Calculated properties

Crystal, Space group, System, Theory, Remark, Result
"reconstructed a-SiO2 surface with free OH groups, further modified with 4.1 HCl per nm²", -, "recoil ejection of SiCl2 from the surface, T = 0 K, supercell area 1.45 nm², one trajectory following a 32.21 eV outward normal recoil of the whole SiCl2 species, with its Si atom 1.29 Å deeper than the topmost atom and 2 Si–O bonds to the surface", r²SCAN molecular dynamics, a learned potential made the glass, force pulling the SiCl2 back (at 6.83 fs) 8.37 eV/Å; force pulling the SiCl2 back (at 13.76 fs) 9.01 eV/Å; force pulling the SiCl2 back (at 20.9 fs) 8.31 eV/Å; force pulling the SiCl2 back (at 29.68 fs) 3.99 eV/Å; force pulling the SiCl2 back (at 37.76 fs) 2.86 eV/Å; force pulling the SiCl2 back (at 47.78 fs) 2.06 eV/Å
3C-CSi, -, "point defect Ca(C), q = +2, Ca relaxed off-site, no electron–phonon scattering, defect density 1e20 cm⁻³", PBEsol (partly with r²SCAN force constants) + T-matrix and Boltzmann transport, "the same calculation in r2SCAN missed its lab check on dopants that give free carriers; the defect's scattering is probably a little low; from a small supercell, whose images affect the defect strongly", mean phonon-defect scattering rate (2 THz) 0.86 ns⁻¹; mean phonon-defect scattering rate (3 THz) 19 ns⁻¹; mean phonon-defect scattering rate (4 THz) 250 ns⁻¹; mean phonon-defect scattering rate (6 THz) 150 ns⁻¹; mean phonon-defect scattering rate (8 THz) 180 ns⁻¹; mean phonon-defect scattering rate (12 THz) 170 ns⁻¹
zinc-blende AlAs, -, "Vac(As)-Be(Al) associate, energetically preferred configuration in each charge state", HSE06, not checked against measurements, transition level above valence band (+2/0) 0.67 eV; pressure coefficient of the transition level's height above the valence band (+2/0) -92 meV/GPa; pressure coefficient of the transition level's depth below the conduction band (+2/0) 71 meV/GPa
W_Ga with added H near the a-HfO2/a-InGaZnO4 interface, -, 1.4 angstroms inside the InGaZnO4 (amorphous) from interface 1, r2SCAN, one site in one model; one charge is only metastable; includes a wider rearrangement of the stack; an unsure charge correction; not checked against measurements, transition level above valence band of amorphous InGaZnO4 (+4/+3) 2.54 eV
gaseous SiMe3(O2CH), -, name: (formato)trimethylsilane, G0W0@ωB97X-D3(BJ)//ωB97X-D3(BJ), not checked against measurements, "binding energy of occupied level 14 (counted from the highest, with levels of like energy grouped) 21.0 eV; binding energy of occupied level 15 (counted from the highest, with levels of like energy grouped) 22.4 eV; binding energy of occupied level 16 (counted from the highest, with levels of like energy grouped) 23.4 eV; binding energy of occupied level 17 (counted from the highest, with levels of like energy grouped) 31.2 eV; binding energy of occupied level 18 (counted from the highest, with levels of like energy grouped) 33.6 eV"
"aqueous conversion of [Ti(C4H3O5)(OH)3]²⁻ (distorted octahedral, singlet, ligand bound by 1 alcohol O and 2 carboxyl O) to [Ti(C4H3O5)(OH)3(H2O)]²⁻ (octahedral, singlet, ligand bound by 1 alcohol O and 1 carboxyl O)", -, "balanced by liquid water; ligand, in any protonation state: L-malate", LC-ωPBE-D3(BJ)/SMD//B3LYP-D4 with no outer waters, not checked against measurements, standard Gibbs energy change at 25 °C 21.4 kJ/mol
SiCl4* on Ni(111), -, -, RPBE//rev-vdW-DF2, the same calculation in rev-vdW-DF2 missed its lab check, "adsorption energy (negative if bound) 0.34 eV; formation energy (against HCl(g), SiH4(g) and H2(g)) -2.41 eV"
AlRu, Pm-3m, point defect Os(Ru), PBEsol on r²SCAN geometries, not checked against measurements, solution energy (against bulk Os and bulk Ru) 0.56 eV
"Ge(100)-(2×1):H,SH with one of each on every dimer and all SH along the same edge of the row", -, "Cl atom (in Cl3Ti; bonded to Ti; accepting an H bond from S; one of 3 alike) of the adsorbed product of the step S-H* + TiCl4 → S-TiCl3* + HCl, θ = 0.78 nm⁻²", r²SCAN ΔSCF on r²SCAN+rVV10 geometries, "not checked against measurements; the product may have lower forms; less sure, as electrons probably drifted into a level that the hole pulls down", core-level Cl 2p3/2 binding-energy shift (relative to Cl bonded to Ti in gaseous TiCl4) -1.87 eV; final-state (screening) part of the Cl 2p3/2 shift (relative to Cl bonded to Ti in gaseous TiCl4) -1.67 eV
"Si(100)-(2×1), with one NH2 and one H on each dimer, and every NH2 on the same side of the row", -, "C atom (in C5H2F6O2; bonded to H and 2 C) of reacted hexafluoroacetylacetone (enol) (inserted into a surface Si-Si bond), coverage 0.85 per nm²", PBEsol ΔSCF on r²SCAN+rVV10 geometries, not checked against measurements; other products may be lower, core-level C 1s binding-energy shift (relative to C bonded to H and 2 C in gaseous Hhfac) -2.68 eV
β-Mo2N(001) surface reaction Mo(NH)F4(ad) + H(ad) → Mo(NH)F3(ad) + HF(ad) (Mo/N termination), -, -, rev-vdW-DF2, this method puts whole depositions too far uphill, reaction energy (each species adsorbed separately) 1.03 eV
non-crystalline In–Ga–Zn oxide with [In]:[Ga]:[Zn] = 10:1:1, -, "O atom (neighbours In at 2.06 Å (which has 5 O), In at 2.09 Å (6 O), In at 2.09 Å (6 O); 2.95 Å from the defect) at an O vacancy (charge 0; the missing O was bonded to 4 In; nearest metals In at 1.7 Å, In at 2.0 Å, In at 2.5 Å, In at 2.9 Å and Zn at 3.7 Å), convolved with a 1 eV broadening function, energies calibrated on the observed peak of ZnO", r²SCAN with half a core hole, not checked against measurements; a learned potential made the glass, peak cross-section of the O K-edge absorption (1st of 3 peaks) 0.98 Mb; peak cross-section of the O K-edge absorption (2nd of 3 peaks) 1.04 Mb; peak cross-section of the O K-edge absorption (3rd of 3 peaks) 0.62 Mb
the reaction AlI3* → AlI2* + I* on Al-terminated γ-TiAl(110) precovered with 8.8 CH3 per nm², -, 1.37 nm² cell, RPBE//rev-vdW-DF2, "the layer has a lower arrangement that the search missed; the barrier may be too high, as the path starts above the reactants' lowest state; the saddle has no imaginary mode on a rigid slab; the surface itself rearranges; the search may have missed a lower arrangement of the layer; may include a further rebuilding of the surface; the layer is metastable; the clean surface's value is doubtful", "energy of the transition state less that on the clean surface, both relative to the gas 3.84 eV"
bare (111) slab of bixbyite-phase Y2O3, -, "O atom (in C5HF6O2; bonded to C, and to 2 Y of the surface) of reacted hexafluoroacetylacetone (enol) (split into C5HF6O2 (on Y) and H (on O)), θ = 0.52 nm⁻²", r²SCAN ΔSCF on r²SCAN+rVV10 geometries, not checked against measurements; other products may be lower, initial-state part of the O 1s shift (relative to O bonded to C in gaseous Hhfac) 0.01 eV
polar Pca2₁ ZrO2 with cation-site fractions of 6.25% Al and 6.25% Ta, -, "(001) layer under equibiaxial strain of -2%, one Zr28Al2Ta2O64 special quasi-random cell, domain-wall-free switching with interchange of spacer and polar sublayers", PBEsol, not checked against measurements, "switching barrier 42.6 meV per formula unit; energy of the reversed state relative to the start, with the dopants left in place 8.9 meV per formula unit; spontaneous polarization (half the charge switched along c) 56.1 μC/cm²"
GaInO4Zn, P2/m, "Sn(In)-N(O) associate, in the cation-ordered cell, at the In site with 6 O nearest neighbours (average bond 2.19 Å) and the O site with 3 In and 1 Zn nearest neighbours (average bond 2.12 Å), spin moment 2 μB for charge +2 and 1 μB for charge +1, with the charge-+1 state metastable", DD-r²SCAN, one charge is never the lowest (negative U); the pair isn't bound at some charges, transition level above valence band (+2/+1) 0.99 eV; transition level below conduction band (+2/+1) 3.09 eV
zinc-blende AsGa, F-43m, "point defect Fe(i), charge +1, spin 3/2, about C3v symmetry, nucleus: Ga with 4 As at 2.39 to 2.50 Å and 1 Fe at 2.62 Å, 2.62 Å from the atom with the most spin", PBEsol on HSE06 geometries, the isotropic part lacks core polarization, isotropic ⁶⁹Ga hyperfine coupling a -16.0 MHz; axial ⁶⁹Ga hyperfine coupling b (A∥ = a + 2b) -0.67 MHz
oxygen interstitial close to the amorphous HfO2/amorphous In2O3 interface, -, "2.3 Å from interface 2 in a-In2O3, coordinated by 1 In and 1 O in the +2 charge state and by 3 In in the -2 charge state", HSE06, one site in one model; a metastable level; the glass itself may hold the carrier; the defect moves or rebonds away from this site; not converged with the cell's size; its depth differs with its charge; this method missed its lab check, transition level above valence band of amorphous In2O3 (-1/-2) 1.72 eV; transition level below conduction band of amorphous In2O3 (-1/-2) 0.32 eV; transition level above valence band of amorphous HfO2 (-1/-2) 1.76 eV; transition level below conduction band of amorphous HfO2 (-1/-2) 3.80 eV
amorphous gallium zinc oxide with an atomic Ga:Zn ratio of 1:1, -, "Zn atom (bonded to 4 O; 3.03 Å from the defect) at an O vacancy (charge 0; the missing O was bonded to 4 Zn; nearest metals Zn at 1.8 Å, Zn at 1.8 Å, Zn at 1.9 Å, Zn at 3.0 Å and Ga at 3.3 Å)", HSE06 on r²SCAN geometries, such values missed their lab check; a learned potential made the glass, quadrupole coupling C_Q of ⁶⁷Zn -35.1 MHz
clean monoclinic ZrO2(-111) slab, -, "O atom (bonded to C and Si, and to Zr of the surface) of intact adsorbed SiMe3(OMe), θ = 0.75 nm⁻²", HSE06 ΔSCF on r²SCAN+rVV10 geometries, "its lab check passed, but had no case like this; at best metastable, as a reacted form is lower", "core-level O 1s binding energy (from the vacuum level of the adsorbate-free surface, calibrated to one measured line) 538.10 eV; core-level O 1s binding-energy shift (relative to the substrate's own line) 2.92 eV"
amorphous indium zinc oxide with an atomic In:Zn ratio of 5:1, -, "In atom (bonded to 6 O; 3.74 Å from the defect) at an O vacancy holding one H (charge +1; as H on metal; the missing O was bonded to 3 In; nearest metals In at 2.0 Å, In at 2.3 Å, In at 2.3 Å, Zn at 3.0 Å and In at 3.4 Å)", HSE06 on r²SCAN geometries, "such values missed their lab check, which had only other elements; a learned potential made the glass", quadrupole coupling C_Q of ¹¹⁵In 222 MHz
"Si–O bond scission in Si(OSiH3)F2-OSiH3, a molecular model of SiO2, via acidic hydrolysis with H3O⁺ in water", -, "2 extra explicit H2O, [etchant] = 1 M, associative pathway", DLPNO-CCSD(T)/CBS//B3LYP-D4 plus ωB97M-V/SMD solvation, "this method missed its lab check; probably too high, as the hydronium must stay beside the bond", "Gibbs energy of the reactant complex relative to the separated reactants (25 °C) 38.0 kJ/mol; Gibbs energy of the first transition state relative to the separated reactants (Si-O forms, 25 °C) 83.7 kJ/mol; Gibbs energy of the first intermediate relative to the separated reactants (adduct, 25 °C) 79.7 kJ/mol; Gibbs energy of the second transition state relative to the separated reactants (H transfer, 25 °C) 83.6 kJ/mol; Gibbs energy of the second intermediate relative to the separated reactants (adduct, 25 °C) 82.1 kJ/mol; Gibbs energy of the third intermediate relative to the separated reactants (adduct, 25 °C) 88.0 kJ/mol"
electron-impact ion-pair formation from gas-phase ZrF4(CO) giving ZrF3(CO)⁺ and F⁻, -, -, CCSD(T)//ωB97X-D3(BJ), not checked against measurements, thermochemical threshold energy at 0 K 10.33 eV
reaction Ti(CH3CH(CH3)O)* → TiO* + CH3CHCH3* on N/Ti-terminated TiN(100), -, -, optB88-vdW//rev-vdW-DF2, the same calculation in rev-vdW-DF2 missed its lab check, activation barrier from the adsorbed reactant 0.82 eV